DFT results

| compound | symmetry | case | theory | remark | result |
|---|---|---|---|---|---|
| zincblende InAs | - | tin on the arsenic site, charge state -1 | PBEsol (partly with r2SCAN force constants) + T-matrix | not checked against measurements; the defect's scattering is probably a little low; a charged defect's resonance can depend on the cell's size; the host's gap nearly or wholly closes in this functional | lowest resonant phonon-scattering frequency, sharp or broad, from the scattering phase shifts 1.3 THz |
| amorphous InGaZnO4 with 6.9 OH per nm² | - | band of the rock of CH3 bonded to C (mixed with the rock of CH2 bonded to C and O; the 3rd highest in wavenumber of 3 such; 4 modes per cell) at the reacting site after the step O-H* + Si(OEt)4 → O-Si(OEt)3* + EtOH, 1.2 nm² cell | DFT (PBEsol) | not checked against measurements; one small patch, and a learned potential made the glass; the product may have lower forms; rough, from few k-points | sum of the two in-plane components of the infrared intensity per cell 160 km/mol |
| Ru substituting for Ni at the coincidence interface of Si-terminated NiSi2(111) with O-terminated α-quartz SiO2(0001) | - | solute coverage 1 atom per 0.88 nm², 7:4 coincidence cell, 19.1° rotation, SiO2 strained 2.4% and 2.4% | RPBE | the same calculation in r2SCAN missed its lab check; an idealized interface, with no sites tried inside the SiO2; the partner has distorted; the conductor would break within itself first; the bare oxygen-rich face may have a lower form | change in ideal work of separation per segregant atom, Rice-Wang thermodynamic model, segregant on the NiSi2 fracture surface (negative if embrittling) 0.13 eV |
| Ni(PF3)3 adsorbed on the Al-terminated NiAl(100) surface | - | - | r2SCAN+rVV10//rev-vdW-DF2 | the same calculation in rev-vdW-DF2 missed its lab check; some starts fell apart, so it may be short-lived | formation energy relative to Ni(s), HF(g), PH3(g) and H2(g) -8.15 eV |
| TiI4···SiHCl reactant complex on the gas-phase insertion pathway to Ti(SiHClI)I3 | - | S = 0 | ωB97M-V//ωB97X-D3(BJ) | not checked against measurements | enthalpy relative to the separated reactants at 298 K -65.4 kJ/mol |
| CHNH2 on the Al/Ru-terminated (110) surface of RuAl | - | - | rev-vdW-DF2 | - | smallest bond length between C of the adsorbate and Ru of the surface 2.06 Å; smallest bond length between C of the adsorbate and Al of the surface 2.42 Å; smallest bond length between N of the adsorbate and Al of the surface 2.03 Å; C–H bond distance in the adsorbate 1.11 Å; C–N bond distance in the adsorbate 1.51 Å; N–H bond distance in the adsorbate 1.03 Å |
| CH2 on the (0001) surface of ruthenium precovered with 9.8 CO species per nm² | - | lateral cell area: 1.02 nm² | rev-vdW-DF2 | - | net QTAIM charge on the adsorbate -0.29 e; Δφ on adsorption -0.12 eV; highest harmonic vibrational frequency of the adsorbate 2956 cm^-1 |
| SiH2I2(ads) → SiHI2(ads) + H(ads) on acac-precovered (2.6 nm⁻²) Co/Si-terminated CoSi(100) | - | 1.56 nm² cell, acac: acetylacetonate | harmonic transition-state theory on RPBE//rev-vdW-DF2 | - | log10(k_rev/s⁻¹) at 300 °C, per site at unit coverages 12.1; log10 of the reactive uptake coefficient at 300 °C, excluding site blocking by the layer -7.5 |
| GaN | P6_3mc, no. 186 | Fe_Ga at a perfect a-type screw dislocation in the basal plane, Burgers vector 1/3⟨11-20⟩, line along ⟨11-20⟩, core structure: shuffle set, in the middle of a six-membered ring, one defect per 12.7 Å of line | r2SCAN meta-GGA | - | shortest bond length of Fe at the dislocation core in the 0 charge state 1.91 Å; Löwdin charge on Fe at the dislocation core in charge state 0 1.54 e; Hirshfeld moment on the Fe atom at the dislocation core (q = 0) 3.86 Bohr magnetons; distance r from the core center, most stable site, charge state 0 1.9 Å; excess Voronoi volume, in the undecorated dislocation core, of the lowest-energy site for defect charge 0 2.1 % |
| slab of Pca2_1 Hf0.5Zr0.5O2(111) in contact on both sides with the (111) surface of short-circuited platinum electrodes | - | 6 cation planes thick, ordered alloy, fcc Pt strained to fit the film, abrupt single-domain model, polarization counted from cubic fluorite, with 1 O added for each outermost cation at its top interface, at the bottom electrode | PBEsol on r2SCAN+rVV10 geometries | the same calculation in r2SCAN+rVV10 missed its lab check; an electrode reconstructed; includes any change in the interface's bonding | n-type Schottky barrier for P away from the electrode relative to P toward it 0.18 eV |
| orthorhombic-phase (100) Hf0.5Zr0.5O2 on top of a-SiO2 | - | O vacancy with added N (charge -1; 0.3 Å into the orthorhombic Hf0.5Zr0.5O2 from the interface; nearest its centre are N at 0.0 Å, Si at 1.6 Å and Hf at 2.0 Å) in a stack | PBEsol on HSE06 geometries | atoms' shifts narrowly missed their lab check; one small model of the interface; the alloy is an ordered stand-in | initial-state contribution to the defect-induced Si 2p binding-energy shift of an atom 1.6 Å from the defect's center -0.89 eV; initial-state contribution to the defect-induced Hf 4f binding-energy shift of an atom 2.0 Å from the defect's center -0.63 eV; initial-state contribution to the defect-induced Zr 3d binding-energy shift of an atom 2.1 Å from the defect's center -0.73 eV; initial-state O 1s core-level shift (CLS) in binding energy due to the defect for a single atom at 2.6 Å from its centre (3rd highest in value of 3 inequivalent sites there) -0.48 eV; change in O 1s binding energy on introducing the defect (initial-state model, single-atom value, 2nd highest among 3 kinds of site 2.6 Å from the defect centre) -0.31 eV; initial-state contribution to the defect-induced O 1s binding-energy shift ΔEB of an individual atom 2.6 Å from the defect center (algebraically largest of 3 distinct shifts at that distance) -0.22 eV |
| ligand exchange reaction [Mn(C3H4N2)(H2O)5]²⁺ + C3H4N2 → [Mn(C3H4N2)2(H2O)4]²⁺ + H2O in water | - | ligand, in any protonation state: imidazole | ωB97M-V/SMD//B3LYP-D4 with no outer waters | this method missed its lab check; the method's mean absolute error on like measurements is 9.3 log units | log₁₀ K_bind (25 °C) 2.0; standard-state reaction Gibbs free energy (25 °C) -11.4 kJ/mol |
| adsorbate-free Ir (111) facet | - | surface Ir atom (bonded to 9 Ir, and to Cl and Mo of the adsorbate; 0.1 Å above the adsorbate-free surface's top heavy atom) beside the adsorbed product of the step MoCl5 → MoCl4* + Cl*, coverage = 0.98/nm2 | r2SCAN ΔSCF on r2SCAN+rVV10 geometries | its lab check passed, but had no case like this; the product may have lower forms | Ir 4f7/2 core-level binding energy (CLBE, Fermi-level reference, aligned to one measured peak) 60.49 eV; Ir 4f7/2 binding energy shift relative to the substrate peak -0.32 eV; Ir 4f7/2 BE shift from the substrate line (initial-state part only) -0.35 eV; final-state term of ΔEB(Ir 4f7/2) relative to the substrate peak 0.03 eV |
| reaction Ni(tmeda)Cl2* → Ni(CH3N(CH2)CH2CH2N(CH3)CH3)Cl2* + H* on Ni/Si-terminated NiSi(111) precovered with 2.6 H per nm² | - | 1.54 nm² cell, tmeda: tetramethylethylenediamine | optB88-vdW//rev-vdW-DF2 | the same calculation in rev-vdW-DF2 missed its lab check on clean surfaces' barriers; an adsorbed state may be short-lived; only an estimate, as no saddle converged | barrier height from the adsorbed reactant to the transition state 2.42 eV |
| amorphous InGaZnO_x (In/Ga/Zn molar ratio 1/1/4) | - | O atom (bonded to 1 Ga and 2 Zn; to 1 Ga and 3 Zn without the defect; 3.72 Å from the defect) at an O vacancy (charge 0; the missing O was bonded to 4 Zn; nearest metals Zn at 1.6 Å, Zn at 1.9 Å, Zn at 1.9 Å, Zn at 3.0 Å and In at 3.6 Å) | HSE06 on r2SCAN geometries | such values missed their lab check; a learned potential made the glass | ¹⁷O quadrupolar coupling constant C_Q 3.74 MHz |
| corundum (Al2O3) | - | fluorine on the oxygen site paired with zirconium on the aluminum site, ground-state configuration in each charge state | HSE06 hybrid DFT | the supercell may bias an open shell's anisotropy; not checked against measurements | ΔE^f (q = -1, EF = Ev, hydrostatic, ΔV/V0 = -1.5%) 383 meV; ΔE^f (q = -1, EF = Ev, hydrostatic, ΔV/V0 = +1.5%) -389 meV; formation enthalpy change of the defect in charge state -1 with -2% equibiaxial strain in the (001) plane, Fermi energy at the valence-band edge 836 meV; formation enthalpy change of the defect in charge state -1 with +2% equibiaxial strain in the (001) plane, Fermi energy at the valence-band edge -1174 meV; E_form(ε = -1%) − E_form(ε = 0), uniaxial σ ∥ [100], q = -1, EF = EV, lowest-energy orientation 79 meV; E_form(ε = +1%) − E_form(ε = 0), uniaxial σ ∥ [100], q = -1, EF = EV, lowest-energy orientation -280 meV |
| interstitial H near the Si(001)/HfSiO4 interface | - | 7.9 Å into the Si from interface 2, the lower (001) face of Si against HfSiO4, bonded to 2 Si at charge +1, bonded to 1 Si at charge -1, Fermi level at the VBM of Si, against H2 molecules | HSE06 hybrid DFT | one site in one model; not checked against measurements | E_f (q = +1) 0.88 eV; E_f (q = 0) 1.71 eV; E_f (q = -1) 2.44 eV |
| six-coordinated surface site of ScF3(100) | - | ligand transfer F* + AlCl(CH3)2 → CH3* + AlFCl(CH3), which hands CH3 to a top Sc atom (originally bonded to 6 F), A = 1.62 nm² per surface cell | rev-vdW-DF2//r2SCAN+rVV10 | r2SCAN+rVV10 missed its lab check on barriers; a higher saddle may lie on the way | activation energy from the initial state 0.62 eV; relative energy of the transition state, with the separated reactants as zero -1.30 eV; reverse barrier (from the adsorbed state) 0.54 eV |
| C_O defect near the interface between amorphous Al2O3 and the amorphous In3GaZn2O8 beneath it | - | 2.3 angstroms inside the In3GaZn2O8 (amorphous) from interface 1 | TASK | one site in one model; the glass itself may hold the carrier; a nearby site is lower; a lower state of another sort isn't counted; includes a wider rearrangement of the stack; an unsure charge correction; the same calculation in HSE06 missed its lab check | thermodynamic charge-state transition energy (+6/+4) measured from the valence band top of amorphous In3GaZn2O8 1.83 eV |
| Nb substituting for Mo next to C substituting for S in free-standing single-layer 2H-MoS2 | - | - | HSE06 hybrid DFT | such values missed their lab check | (0/-) defect level above the top of the valence band 0.91 eV; (0/-) defect level below the bottom of the conduction band 1.31 eV; ε(0/-1) vs. vacuum -5.46 eV; (-/2-) defect level above the top of the valence band 2.53 eV; (-/2-) defect level below the bottom of the conduction band -0.31 eV; ε(-1/-2) vs. vacuum -3.84 eV |
| (V_As + O) near the interface of cation-terminated In0.5Ga0.5As(001) with overlying Al2O3 | - | 2.0 Å into In0.5Ga0.5As from interface 1 (cation-terminated top (001) face of In0.5Ga0.5As, in contact with Al2O3) | r2SCAN meta-GGA | one site in one model; includes a wider rearrangement of the stack; not checked against measurements | energy required to remove the O atom to a free neutral atom at fixed defect charge +1 6.07 eV; energy required to remove the O atom to a free neutral atom at fixed defect charge 0 5.70 eV; energy required to remove the O atom to a free neutral atom at fixed defect charge -1 5.67 eV; O BE w.r.t. isolated atom (Fermi level at In0.5Ga0.5As VB maximum, positive = bound) 6.07 eV; O removal energy referenced to the free atom at EF = (Ec + Ev)/2 of In0.5Ga0.5As (positive if bound) 6.07 eV; oxygen binding energy referenced to the isolated atom in the n-type limit (Fermi energy at the CBM of In0.5Ga0.5As, positive if favorable) 6.07 eV |
| zincblende BP | F-43m, no. 216 | copper on the boron site | r2SCAN with HSE06 band edges | may be too deep; unreliable, as a larger cell changes the relaxation energy greatly; this method missed its lab check on levels | structural relaxation energy after a defect of charge +1 captures an electron 0.14 eV |
| amorphous HfO2 and amorphous SiO2 between TiN(001) electrodes with 1.7 more O per nm² | - | N atom (bonded to 6 Ti at 2.09 to 2.13 Å; 3.5 Å from the defect's centre; 2.1 Å into the electrode from the electrode's outer plane against the amorphous HfO2) at interstitial H (3.2 Å into the electrode from the electrode's outer plane against the amorphous HfO2) in a stack | LAK ΔSCF on r2SCAN geometries | atoms' shifts narrowly missed their lab check; one small model of the interface; the stack has a lower, rebuilt form | N 1s XPS peak position in binding energy (EF = 0, calibrated to one measured peak) 397.17 eV; N 1s XPS chemical shift from the mean line of the electrode interior in the defect-free stack 0.06 eV |
| hexagonal La2O3 | P-3m1 | Zr on La's site next to a vacancy of La, in its lowest form at each charge | HSE06 hybrid DFT | the supercell may bias an open shell's anisotropy; not checked against measurements | ΔE^f (q = -3, EF = Ev, hydrostatic, ΔV/V0 = -1.5%) 45 meV; ΔE^f (q = -3, EF = Ev, hydrostatic, ΔV/V0 = +1.5%) -86 meV; formation enthalpy change of the defect in charge state -3 with -2% equibiaxial strain in the (001) plane, Fermi energy at the valence-band edge 17 meV; formation enthalpy change of the defect in charge state -3 with +2% equibiaxial strain in the (001) plane, Fermi energy at the valence-band edge -568 meV; E_form(ε = -1%) − E_form(ε = 0), uniaxial σ ∥ [100], q = -3, EF = EV, lowest-energy orientation -103 meV; E_form(ε = +1%) − E_form(ε = 0), uniaxial σ ∥ [100], q = -3, EF = EV, lowest-energy orientation -98 meV |
| reaction TiF4(g) + N2H4(g) → TiN(s) + 1/2 N2(g) + 4 HF(g) | - | - | r2SCAN+rVV10//rev-vdW-DF2 | this method missed its lab check, putting depositions too far uphill | ΔE_elec of reaction 1.81 eV; ΔG at 200 °C with each gas at 1 bar 0.12 eV; ΔG at 300 °C with each gas at 1 bar -0.18 eV; ΔG at 400 °C with each gas at 1 bar -0.49 eV |
| GaAs | F-43m, no. 216 | Sn-on-Ga substitution at the As-core perfect 60° dislocation, Burgers vector 1/2⟨110⟩, line along ⟨110⟩, glide plane (111), core structure: glide set, with a 5/7 ring and a single period, one defect per 16.0 Å of line | r2SCAN meta-GGA | this method missed its lab check in Si; includes the potential of a charged line, which depends on the cell | segregation energy to the dislocation for charge state +1, sign chosen so that positive means attraction 0.29 eV |
| otherwise clean Ge(001)-2×1, strained by −3.0% in its plane | - | reaction GeH3* → GeH2* + H* (decomposition of an adsorbed fragment; the group's H moves to a surface Ge atom that is two bonds from its site, and its Ge atom bonds to a surface Ge atom that is two bonds from its site) at the two atoms of one dimer (Ge-GeH3 and Ge-H), 2.41 nm² cell | RPBE//r2SCAN+rVV10 | not checked against measurements; a state with two lone dangling bonds may have a lower, spin-polarized form | reaction energy, E(products) − E(reactants) 0.35 eV |
| cation–anion codoped Pca2₁ ZrO2 (Y on 3.12% of cation sites, H on 1.56% of anion sites) | - | zero external stress, random alloy modelled by one Zr31YO63H SQS | DFT-LDA | not checked against measurements | computed band-gap energy (counting any defect levels) 3.9 eV |
| (-111) facet of HfF4 | - | reaction Hf* + 4 F* + 2 Hacac(g) → Hf vacancy + HfF2(acac)2(g) + 2 HF(g) at a top Hf atom (originally bonded to 6 F), A = 1.78 nm² per surface cell | rev-vdW-DF2//r2SCAN+rVV10 | r2SCAN+rVV10 missed its lab check on which materials etch | net reaction energy per atom removed 2.00 eV |
| TiSi2O6 in non-crystalline form | - | one Ne atom, at one cell's bottleneck, in a ring of 3 Ti, 4 Si and 7 O atoms, centred 2.22 Å from the nearest atom of the undisturbed glass, closest contact Ne to O 2.40 Å | PBE0-D3(BJ) on r2SCAN+rVV10 geometries | not checked against measurements; a learned potential made the glass; counted from a lower form of the glass | percolation barrier for diffusion through the glass, measured from the deepest site 0.58 eV |
| polar orthorhombic (Pca21) HfO2 with Ti on 12.5% of the cation sites | - | (001) film at 0% biaxial strain, one quasi-random Hf28Ti4O64 cell, uniform polarization reversal with oxygen crossing the cation planes, through Pbcm | HSE06 on r2SCAN+rVV10 geometries | not checked against measurements | activation barrier for ferroelectric switching 163.6 meV per formula unit |
| MoC | P-6m2, no. 187 | iron on the carbon site | RPBE on r2SCAN geometries | not checked against measurements | defect formation energy of dissolved Fe, carbon chemical potential from diamond, Fe from its bulk 4.42 eV |